Relaxed structures from a DFT study of interstitial S at the 90° Shockley partial in Si (Fd-3m)

They can include metastable forms and reference structures, such as a clean host or a free molecule. Learned potentials proposed many of the starting structures, and made any amorphous part.

The defect in the dipole's cell (SSi576), relaxed in r2SCAN:
577
Lattice="18.8433 -18.9121 -0.0004 21.0148 18.9121 -0.0003 0 0 15.3992" pbc="T T T"
Si 23.093 -12.992 0.046
Si 18.689 -12.203 0.043
Si 25.264 -12.157 0.036
Si 11.967 -9.811 0.038
Si 18.642 -9.846 -0.002
Si 14.199 -9.022 0.003
Si 9.704 -5.791 0.05
Si 28.493 9.853 0.035
Si 15.167 12.178 0.034
Si 21.753 12.211 0.041
Si 17.342 13.006 0.044
Si 21.027 -16.153 0.107
Si 16.61 -15.345 0.098
Si 16.479 -12.986 0.053
Si 7.474 -6.659 0.055
Si 9.692 -3.375 0.07
Si 31.779 -2.858 0.133
Si 5.068 -2.751 0.113
Si 35.428 2.765 0.119
Si 8.651 2.897 0.129
Si 4.356 3.568 0.105
Si 31.327 3.613 0.126
Si 30.787 5.911 0.059
Si 33.024 6.72 0.058
Si 23.968 12.996 0.051
Si 17.245 15.358 0.102
Si 23.872 15.356 0.097
Si 19.423 16.162 0.106
Si 37.959 -0.392 0.198
Si 2.489 0.401 0.2
Si 4.744 -0.395 0.265
Si 35.706 0.404 0.26
S 29.813 2.158 0.399
Si 31.288 -0.577 0.51
Si 9.09 0.618 0.534
Si 28.999 -0.637 1.386
Si 11.357 0.629 1.424
Si 15.73 -0.396 1.688
Si 17.989 0.396 1.75
Si 24.606 0.383 1.704
Si 26.361 -5.94 1.842
Si 26.407 -3.608 1.8
Si 13.141 -3.474 1.824
Si 19.879 -3.544 1.827
Si 28.618 -2.914 1.776
Si 15.44 -2.741 1.817
Si 22.108 -2.748 1.817
Si 22.36 -0.398 1.76
Si 18.266 2.745 1.812
Si 11.775 2.91 1.782
Si 13.987 3.599 1.799
Si 20.498 3.551 1.826
Si 14.052 5.938 1.839
Si 15.317 -9.818 1.935
Si 21.95 -9.848 1.918
Si 28.523 -9.795 1.862
Si 17.544 -9.044 1.921
Si 24.145 -9.044 1.907
Si 30.738 -6.782 1.855
Si 17.56 -6.685 1.877
Si 24.155 -6.704 1.864
Si 13.083 -5.854 1.881
Si 19.789 -5.901 1.866
Si 24.832 2.739 1.858
Si 27.085 3.486 1.868
Si 20.62 5.91 1.864
Si 27.315 5.858 1.867
Si 16.256 6.709 1.862
Si 22.854 6.7 1.875
Si 9.69 6.801 1.858
Si 16.279 9.054 1.904
Si 22.894 9.063 1.917
Si 11.906 9.814 1.861
Si 25.127 9.845 1.93
Si 18.476 9.858 1.916
Si 17.731 -16.142 2.039
Si 19.921 -15.349 2.027
Si 13.149 -12.983 2.001
Si 19.801 -12.994 1.976
Si 15.363 -12.182 1.977
Si 21.996 -12.2 1.966
Si 10.817 -9.028 1.963
Si 10.825 -6.623 1.963
Si 32.915 -5.972 1.965
Si 6.317 -5.89 1.985
Si 32.857 -3.64 2.038
Si 6.244 -3.518 2.025
Si 34.991 -2.757 2.038
Si 8.464 -2.652 2.032
Si 5.449 2.767 2.04
Si 7.574 3.662 2.041
Si 7.514 5.993 1.967
Si 29.592 6.622 1.974
Si 29.606 9.029 1.963
Si 18.44 12.212 1.963
Si 25.105 12.216 1.97
Si 20.639 13.003 1.973
Si 20.536 15.358 2.023
Si 22.734 16.15 2.03
Si 1.42 -0.402 2.119
Si 39.029 0.408 2.119
Si 32.237 2.741 2.134
Si 34.399 3.572 2.101
Si 34.622 -0.412 2.2
Si 5.809 0.419 2.214
Si 8.088 -0.314 2.394
Si 32.351 0.348 2.359
Si 12.367 -0.305 3.419
Si 28.022 0.299 3.386
Si 25.729 -0.403 3.585
Si 14.657 0.407 3.588
Si 29.642 -3.741 3.725
Si 23.19 -3.534 3.741
Si 18.795 -2.754 3.748
Si 25.411 -2.746 3.715
Si 12.019 -2.647 3.741
Si 19.052 -0.403 3.686
Si 21.299 0.403 3.691
Si 28.397 2.645 3.674
Si 14.988 2.751 3.716
Si 17.207 3.543 3.742
Si 10.775 3.76 3.732
Si 25.231 -9.825 3.836
Si 20.863 -9.046 3.839
Si 27.427 -9.049 3.79
Si 14.196 -6.665 3.811
Si 20.884 -6.689 3.795
Si 27.426 -6.731 3.77
Si 29.644 -6.046 3.768
Si 16.449 -5.902 3.796
Si 23.097 -5.889 3.784
Si 16.538 -3.54 3.75
Si 21.546 2.756 3.765
Si 23.787 3.546 3.787
Si 17.318 5.9 3.783
Si 23.956 5.908 3.796
Si 10.782 6.065 3.771
Si 12.999 6.745 3.768
Si 19.532 6.702 3.795
Si 26.218 6.673 3.807
Si 13.002 9.065 3.788
Si 19.567 9.061 3.836
Si 15.197 9.843 3.834
Si 21.783 9.851 3.848
Si 16.487 -12.979 3.911
Si 23.094 -12.993 3.897
Si 18.696 -12.194 3.898
Si 25.264 -12.158 3.887
Si 11.938 -9.845 3.887
Si 18.652 -9.836 3.852
Si 14.177 -9.044 3.854
Si 7.473 -6.658 3.905
Si 9.704 -5.79 3.9
Si 9.692 -3.374 3.92
Si 30.759 3.393 3.884
Si 30.735 5.801 3.901
Si 32.968 6.671 3.907
Si 26.251 9.054 3.851
Si 28.492 9.855 3.887
Si 15.166 12.177 3.885
Si 21.752 12.211 3.892
Si 17.341 13.006 3.894
Si 23.968 12.995 3.901
Si 23.871 15.355 3.948
Si 21.028 -16.153 3.962
Si 16.647 -15.336 3.983
Si 31.767 -2.866 3.965
Si 5.067 -2.752 3.963
Si 37.954 -0.397 4.048
Si 35.481 2.766 4.025
Si 8.652 2.897 3.977
Si 4.357 3.567 3.956
Si 17.244 15.358 3.954
Si 19.423 16.159 3.957
Si 4.744 -0.396 4.116
Si 2.489 0.4 4.051
Si 35.699 0.398 4.107
Si 31.335 -0.578 4.361
Si 9.089 0.618 4.383
Si 29.055 -0.606 5.248
Si 11.355 0.629 5.273
Si 15.726 -0.396 5.54
Si 24.66 0.402 5.534
Si 26.431 -3.581 5.646
Si 28.646 -2.889 5.625
Si 22.398 -0.387 5.599
Si 17.983 0.396 5.604
Si 11.773 2.911 5.631
Si 27.285 3.47 5.635
Si 13.983 3.6 5.648
Si 28.525 -9.796 5.712
Si 30.737 -6.782 5.705
Si 17.558 -6.69 5.725
Si 24.167 -6.691 5.713
Si 13.081 -5.855 5.731
Si 19.79 -5.9 5.715
Si 26.372 -5.92 5.689
Si 13.14 -3.475 5.675
Si 19.891 -3.541 5.674
Si 15.437 -2.742 5.668
Si 22.126 -2.737 5.662
Si 18.255 2.746 5.671
Si 24.967 2.746 5.659
Si 20.483 3.553 5.69
Si 14.051 5.939 5.689
Si 20.621 5.912 5.716
Si 27.342 5.852 5.719
Si 16.255 6.711 5.712
Si 22.856 6.701 5.727
Si 9.692 6.8 5.708
Si 11.906 9.814 5.711
Si 13.107 -13.015 5.838
Si 19.807 -12.99 5.829
Si 15.334 -12.206 5.824
Si 22.001 -12.194 5.817
Si 15.302 -9.836 5.783
Si 21.957 -9.841 5.768
Si 17.533 -9.053 5.769
Si 10.816 -9.027 5.812
Si 24.151 -9.034 5.756
Si 10.825 -6.623 5.813
Si 32.913 -5.967 5.812
Si 6.317 -5.89 5.835
Si 7.516 5.993 5.817
Si 29.6 6.626 5.81
Si 29.612 9.031 5.811
Si 16.278 9.055 5.755
Si 22.894 9.064 5.769
Si 25.128 9.844 5.781
Si 18.474 9.859 5.766
Si 18.438 12.213 5.814
Si 25.105 12.215 5.821
Si 20.638 13.003 5.824
Si 17.752 -16.14 5.906
Si 19.937 -15.345 5.889
Si 32.847 -3.633 5.882
Si 6.245 -3.518 5.874
Si 34.983 -2.753 5.886
Si 8.464 -2.652 5.881
Si 31.969 2.666 5.87
Si 5.455 2.766 5.889
Si 34.203 3.526 5.877
Si 7.579 3.662 5.89
Si 20.535 15.359 5.876
Si 22.733 16.149 5.881
Si 1.418 -0.404 5.969
Si 39.026 0.407 5.968
Si 34.623 -0.404 6.058
Si 5.812 0.419 6.064
Si 8.089 -0.314 6.243
Si 32.34 0.328 6.234
Si 12.362 -0.306 7.268
Si 28.043 0.315 7.253
Si 25.745 -0.395 7.432
Si 14.65 0.407 7.437
Si 19.067 -0.4 7.529
Si 21.322 0.408 7.528
Si 27.429 -9.045 7.639
Si 20.885 -6.689 7.644
Si 27.428 -6.725 7.618
Si 29.645 -6.044 7.618
Si 16.45 -5.902 7.644
Si 23.099 -5.885 7.632
Si 29.648 -3.739 7.578
Si 16.543 -3.539 7.597
Si 23.197 -3.529 7.589
Si 18.803 -2.751 7.593
Si 25.42 -2.738 7.563
Si 12.016 -2.648 7.59
Si 28.4 2.656 7.571
Si 14.978 2.751 7.567
Si 21.599 2.758 7.592
Si 17.192 3.545 7.592
Si 23.869 3.543 7.594
Si 10.775 3.759 7.583
Si 17.316 5.902 7.633
Si 23.97 5.907 7.642
Si 10.783 6.064 7.621
Si 12.999 6.745 7.619
Si 19.531 6.706 7.644
Si 13.002 9.066 7.639
Si 23.099 -12.99 7.746
Si 18.686 -12.2 7.743
Si 25.268 -12.155 7.736
Si 11.934 -9.851 7.736
Si 18.646 -9.84 7.698
Si 25.234 -9.821 7.685
Si 14.173 -9.048 7.702
Si 20.86 -9.047 7.687
Si 14.196 -6.668 7.659
Si 9.703 -5.791 7.75
Si 30.725 5.795 7.748
Si 26.229 6.667 7.652
Si 26.256 9.049 7.698
Si 19.566 9.063 7.686
Si 15.196 9.848 7.684
Si 21.783 9.852 7.698
Si 28.495 9.853 7.735
Si 15.163 12.184 7.735
Si 21.752 12.212 7.742
Si 17.339 13.009 7.744
Si 21.049 -16.152 7.81
Si 16.575 -15.347 7.8
Si 16.472 -12.988 7.753
Si 7.473 -6.66 7.755
Si 9.691 -3.375 7.77
Si 31.773 -2.875 7.827
Si 5.069 -2.752 7.813
Si 35.373 2.761 7.817
Si 8.652 2.897 7.828
Si 30.738 3.38 7.768
Si 4.372 3.57 7.806
Si 32.958 6.663 7.755
Si 23.969 12.996 7.751
Si 17.236 15.361 7.804
Si 23.873 15.355 7.797
Si 19.416 16.164 7.807
Si 37.949 -0.391 7.899
Si 2.493 0.4 7.899
Si 4.746 -0.397 7.965
Si 35.688 0.404 7.964
Si 31.333 -0.596 8.231
Si 9.089 0.618 8.234
Si 29.056 -0.616 9.111
Si 11.355 0.629 9.125
Si 15.726 -0.396 9.383
Si 22.398 -0.387 9.444
Si 17.984 0.396 9.442
Si 24.662 0.402 9.382
Si 26.371 -5.922 9.538
Si 26.428 -3.584 9.497
Si 13.14 -3.475 9.522
Si 19.892 -3.541 9.521
Si 28.643 -2.896 9.48
Si 15.437 -2.742 9.514
Si 22.128 -2.736 9.509
Si 18.263 2.746 9.504
Si 24.967 2.746 9.516
Si 11.771 2.911 9.484
Si 27.28 3.476 9.515
Si 13.981 3.6 9.501
Si 20.496 3.553 9.51
Si 14.051 5.939 9.539
Si 15.301 -9.837 9.631
Si 21.956 -9.842 9.615
Si 28.525 -9.795 9.561
Si 17.532 -9.053 9.617
Si 24.15 -9.035 9.604
Si 30.737 -6.779 9.556
Si 17.559 -6.691 9.573
Si 24.166 -6.692 9.561
Si 13.082 -5.855 9.579
Si 19.791 -5.9 9.563
Si 20.624 5.911 9.561
Si 27.343 5.857 9.577
Si 16.254 6.712 9.561
Si 22.861 6.699 9.57
Si 9.692 6.801 9.557
Si 16.277 9.056 9.604
Si 22.896 9.062 9.615
Si 11.906 9.816 9.561
Si 25.13 9.843 9.627
Si 18.474 9.86 9.616
Si 17.74 -16.14 9.716
Si 19.929 -15.346 9.715
Si 13.106 -13.016 9.685
Si 19.805 -12.991 9.671
Si 15.333 -12.207 9.671
Si 21.999 -12.195 9.663
Si 10.817 -9.028 9.662
Si 10.826 -6.623 9.662
Si 32.913 -5.966 9.669
Si 6.318 -5.89 9.685
Si 32.846 -3.632 9.748
Si 6.245 -3.518 9.724
Si 34.982 -2.752 9.742
Si 8.464 -2.652 9.731
Si 31.968 2.664 9.744
Si 5.457 2.767 9.742
Si 34.2 3.525 9.73
Si 7.58 3.662 9.743
Si 7.516 5.993 9.667
Si 29.602 6.626 9.661
Si 29.612 9.031 9.661
Si 18.438 12.214 9.662
Si 25.106 12.214 9.669
Si 20.637 13.005 9.672
Si 20.534 15.36 9.721
Si 22.733 16.15 9.728
Si 1.42 -0.402 9.816
Si 39.03 0.41 9.814
Si 34.619 -0.404 9.916
Si 5.812 0.418 9.914
Si 8.089 -0.314 10.094
Si 32.331 0.324 10.102
Si 12.367 -0.305 11.117
Si 28.029 0.301 11.107
Si 25.729 -0.402 11.284
Si 14.657 0.407 11.285
Si 29.643 -3.738 11.436
Si 16.539 -3.54 11.444
Si 23.192 -3.532 11.438
Si 18.796 -2.753 11.438
Si 25.415 -2.746 11.415
Si 12.019 -2.647 11.439
Si 19.053 -0.402 11.371
Si 21.301 0.405 11.365
Si 28.408 2.639 11.436
Si 14.988 2.751 11.414
Si 21.565 2.757 11.429
Si 17.207 3.543 11.436
Si 23.816 3.545 11.42
Si 10.775 3.76 11.435
Si 18.65 -9.837 11.546
Si 25.232 -9.824 11.533
Si 20.862 -9.046 11.535
Si 27.427 -9.048 11.487
Si 14.196 -6.666 11.507
Si 20.884 -6.689 11.492
Si 27.427 -6.728 11.466
Si 29.645 -6.044 11.47
Si 16.449 -5.902 11.492
Si 23.097 -5.888 11.48
Si 17.318 5.901 11.48
Si 23.964 5.907 11.491
Si 10.783 6.065 11.471
Si 12.999 6.745 11.469
Si 19.533 6.703 11.49
Si 26.225 6.674 11.505
Si 13.003 9.065 11.488
Si 19.568 9.061 11.534
Si 26.254 9.055 11.548
Si 15.197 9.844 11.534
Si 21.783 9.852 11.545
Si 16.625 -15.341 11.628
Si 16.482 -12.983 11.597
Si 23.095 -12.992 11.594
Si 18.692 -12.196 11.59
Si 25.265 -12.157 11.585
Si 11.938 -9.847 11.585
Si 14.176 -9.046 11.551
Si 7.474 -6.659 11.604
Si 9.705 -5.79 11.599
Si 9.693 -3.374 11.62
Si 35.449 2.763 11.627
Si 30.752 3.391 11.649
Si 30.735 5.8 11.597
Si 32.968 6.668 11.605
Si 28.496 9.855 11.584
Si 15.166 12.179 11.586
Si 21.752 12.212 11.59
Si 17.341 13.007 11.594
Si 23.968 12.996 11.599
Si 23.871 15.356 11.645
Si 21.028 -16.153 11.653
Si 31.765 -2.859 11.69
Si 5.068 -2.752 11.662
Si 37.959 -0.393 11.745
Si 2.49 0.401 11.748
Si 8.653 2.897 11.681
Si 4.357 3.567 11.653
Si 17.242 15.359 11.653
Si 19.422 16.162 11.655
Si 4.745 -0.395 11.814
Si 35.708 0.405 11.808
Si 31.313 -0.577 12.109
Si 9.091 0.618 12.084
Si 29.005 -0.618 12.984
Si 11.357 0.629 12.974
Si 15.73 -0.395 13.235
Si 24.615 0.385 13.222
Si 28.633 -2.908 13.339
Si 22.363 -0.393 13.284
Si 17.989 0.396 13.295
Si 24.884 2.739 13.337
Si 11.776 2.91 13.333
Si 27.164 3.49 13.277
Si 13.987 3.599 13.348
Si 28.524 -9.795 13.411
Si 30.739 -6.783 13.405
Si 17.558 -6.688 13.422
Si 24.159 -6.699 13.411
Si 13.084 -5.853 13.428
Si 19.787 -5.902 13.411
Si 26.366 -5.933 13.386
Si 26.415 -3.598 13.35
Si 13.142 -3.473 13.372
Si 19.88 -3.544 13.367
Si 15.44 -2.741 13.364
Si 22.11 -2.745 13.354
Si 18.265 2.746 13.357
Si 20.497 3.551 13.366
Si 14.052 5.938 13.389
Si 20.62 5.91 13.41
Si 27.335 5.863 13.431
Si 16.256 6.709 13.411
Si 22.854 6.7 13.419
Si 9.69 6.801 13.408
Si 11.906 9.814 13.411
Si 13.134 -12.999 13.528
Si 19.802 -12.993 13.522
Si 15.353 -12.194 13.518
Si 21.997 -12.199 13.513
Si 15.311 -9.826 13.479
Si 21.952 -9.846 13.465
Si 10.822 -9.025 13.512
Si 17.539 -9.048 13.466
Si 24.147 -9.041 13.453
Si 10.827 -6.621 13.512
Si 32.915 -5.968 13.515
Si 6.317 -5.89 13.535
Si 32.145 2.697 13.534
Si 34.329 3.546 13.532
Si 7.514 5.993 13.517
Si 29.607 6.625 13.506
Si 29.612 9.032 13.511
Si 16.279 9.054 13.454
Si 22.894 9.063 13.465
Si 25.126 9.847 13.476
Si 18.476 9.858 13.465
Si 18.44 12.212 13.512
Si 25.105 12.217 13.518
Si 20.639 13.003 13.522
Si 17.732 -16.141 13.575
Si 19.922 -15.348 13.571
Si 32.853 -3.635 13.595
Si 6.244 -3.517 13.574
Si 34.988 -2.752 13.588
Si 8.464 -2.652 13.581
Si 5.449 2.767 13.589
Si 7.574 3.661 13.591
Si 20.536 15.359 13.572
Si 22.734 16.15 13.579
Si 1.42 -0.402 13.666
Si 39.03 0.409 13.665
Si 34.634 -0.404 13.756
Si 5.81 0.419 13.763
Si 8.088 -0.314 13.943
Si 32.365 0.346 13.951
Si 12.367 -0.306 14.968
Si 27.78 0.14 14.954
Si 25.56 -0.528 15.141
Si 14.658 0.406 15.136
Si 19.061 -0.399 15.228
Si 21.311 0.405 15.228
Si 27.426 -9.047 15.338
Si 20.863 -6.711 15.343
Si 27.426 -6.728 15.318
Si 29.645 -6.047 15.317
Si 16.458 -5.892 15.344
Si 23.07 -5.926 15.332
Si 29.656 -3.743 15.286
Si 23.131 -3.586 15.289
Si 16.545 -3.533 15.296
Si 25.336 -2.841 15.267
Si 18.802 -2.749 15.293
Si 12.019 -2.648 15.29
Si 27.79 2.475 15.262
Si 14.989 2.75 15.265
Si 21.572 2.758 15.289
Si 17.207 3.542 15.288
Si 23.824 3.548 15.293
Si 10.775 3.759 15.283
Si 17.318 5.899 15.331
Si 23.955 5.909 15.341
Si 10.782 6.064 15.32
Si 13 6.744 15.318
Si 19.533 6.702 15.342
Si 13.003 9.065 15.338
Si 25.23 -9.824 15.384
Si 20.852 -9.062 15.386
Si 14.207 -6.65 15.359
Si 26.21 6.678 15.351
Si 19.568 9.06 15.385
Si 26.251 9.058 15.396
Si 15.198 9.843 15.383
Si 21.783 9.851 15.396
